Mg-In-Bi compound Mg2In2Bi (P-1, triclinic) / r2SCAN+rVV10 / stiffness matrix element C44: 14.0 GPa / stiffness matrix element C55: 10.3 GPa / stiffness matrix element C66: 15.6 GPa / stiffness matrix element C14: -1.3 GPa / stiffness matrix element C15: 0.7 GPa / stiffness matrix element C16: 0.6 GPa
nickel ruthenium phosphide (NiRu3P8) (P2/m, monoclinic) / r2SCAN / rigidity modulus: 123 GPa / E: 301 GPa / Poisson's ratio: 0.23 / mass density: 5.87 g/cm3 / bulk modulus of elasticity: 179 GPa / elastic anisotropy index Aᵁ: 0.75
Ag-In compound Ag4In (I4/m, tetragonal) / r2SCAN / stiffness matrix element C16: -14.9 GPa
Sn4SeS5 (C2/m) / r2SCAN+rVV10 / average Bader volume per Sn atom: 18.3 Å3 / average Bader volume per Se atom: 26.2 Å3 / average Bader volume per S atom: 30.9 Å3
TbCl2F (C2/c) / r2SCAN / rigidity modulus: 25.6 GPa / E: 67.7 GPa / Poisson's ratio: 0.32 / mass density: 4.99 g/cm3 / bulk modulus of elasticity: 59.8 GPa / elastic anisotropy index Aᵁ: 2.5
YScN2 (P4/mmm) / r2SCAN / average volume per atom: 13 Å^3/atom
Sm8CrTe13Cl (Cmc21, orthorhombic) / r2SCAN+rVV10 / average Bader volume per Sm atom: 19.5 Å3 / average Bader volume per Cr atom: 12.3 Å3 / average Bader volume per Te atom: 37.3 Å3 / average Bader volume per Cl atom: 23.6 Å3
TaCo4Al3 (I4/mmm) / r2SCAN / resistivity × MFP, worst axis: 47.3 ×10⁻¹⁶ Ω m² / current spin polarization: 62 %
K3Sr2USe6 (C2/m) / HSE06 / computed band gap E_g: 2.3 eV
Co2PS3 (P21, monoclinic) / r2SCAN / heat of formation: -0.5 eV/atom
CH3CsN2O (P212121, orthorhombic) / r2SCAN+rVV10 / stiffness matrix element C11: 36.3 GPa / stiffness matrix element C12: 19.4 GPa / stiffness matrix element C13: 19.4 GPa / stiffness matrix element C22: 40.9 GPa / stiffness matrix element C23: 21.8 GPa / stiffness matrix element C33: 24.2 GPa
sodium lithium uranium fluoride (NaLiUF6) (P42nm, tetragonal) / r2SCAN+U / U 6d orbital occupancy per atom: 1.1 / VBM-referenced center of mass of the occupied U 6d partial DOS: -5.68 eV / U 5f orbital occupancy per atom: 2.7 / VBM-referenced center of mass of the occupied U 5f partial DOS: -1.21 eV / F 2p orbital occupancy per atom: 5.5 / VBM-referenced center of mass of the occupied F 2p partial DOS: -4.86 eV